According to DFT-r2SCAN, 4H hexagonal silver (started as P63/mmc) has a polycrystalline transverse sound velocity of 1.719 km s⁻¹ and a Debye temperature (elastic) of 222.9 K. In the lab, Ag (Fm-3m) shows a transverse speed of sound of 1.61 km/s (isotropic). In the lab, Ag (fcc, Fm-3m) shows a Debye temperature of 225 K. According to PET-MAD-S 1.6 (machine-learned potential), gallium arsenide (GaAs) in No. 166 has a polycrystalline transverse sound velocity of 2.675 km s⁻¹ and a Debye temperature (elastic) of 310.9 K. Experiment gives GaAs (F-43m) a transverse speed of sound of 3.35 km/s (single crystal, 300 K, piezoelectrically active shear mode). Experiment gives GaAs (zincblende, F-43m) a Debye temperature of 344 K (300 K). At the DFT-r2SCAN level, GeTiO₄ in No. 65 shows a polycrystalline transverse sound velocity of 5.086 km s⁻¹ and a Debye temperature (elastic) of 784.8 K. According to DFT-PBEsol, Hf₂GeSiO₈ in No. 65 has a polycrystalline transverse sound velocity of 4.041 km s⁻¹ and a Debye temperature (elastic) of 612.1 K. According to GFN1-xTB (tight binding), SiSn in P63mc has a polycrystalline transverse sound velocity of 2.239 km s⁻¹ and a Debye temperature (elastic) of 248.1 K. At the DFT-r2SCAN level, silver selenide (Ag₂Se) in No. 64 (remark: doubtful: it relaxed to a cell whose proportions differ from the given one's by over 8%) shows a polycrystalline transverse sound velocity of 0.914 km s⁻¹ and a Debye temperature (elastic) of 112.9 K. Experimentally, Ag2Se (P212121) has a Debye temperature of 141 K (298 K). At the DFT-PBEsol level, Al₂PAs in No. 31 shows a polycrystalline transverse sound velocity of 3.726 km s⁻¹ and a Debye temperature (elastic) of 443.1 K. At the DFT-PBEsol level, aluminum nitride (AlN) in No. 194 (started as NiAs type) shows a polycrystalline transverse sound velocity of 6.804 km s⁻¹ and a Debye temperature (elastic) of 1093 K. Measurements on AlN (wurtzite, P63mc) find a transverse speed of sound of 6333 m/s and a Debye temperature of 962 K (for T < 300 K). At the DFT-r2SCAN level, palladium monosilicide (PdSi) in No. 59 shows a polycrystalline transverse sound velocity of 2.749 km s⁻¹ and a Debye temperature (elastic) of 379.2 K. At the PBEsol+D3(BJ) level, zinc-blende copper(I) chloride (started as zinc blende) shows a polycrystalline transverse sound velocity of 1.108 km s⁻¹ and a Debye temperature (elastic) of 142.7 K. In the lab, it shows a transverse speed of sound of 1.456 km/s (zincblende, Hill average from single-crystal stiffnesses, ultrasonic pulse) and a Debye temperature of 240 K (sphalerite, 300 K). According to DFT-PBEsol, CdZnO₂ in No. 166 has a polycrystalline transverse sound velocity of 2.560 km s⁻¹ and a Debye temperature (elastic) of 383.1 K. At the DFT (LDA) level, WZ indium phosphide shows a polycrystalline transverse sound velocity of 2.627 km s⁻¹ and a Debye temperature (elastic) of 300.2 K. Experimentally, InP (F-43m) has a Debye temperature of 321 K. Experimentally, InP (zincblende, F-43m) has a transverse speed of sound of 3.1 km/s (300 K).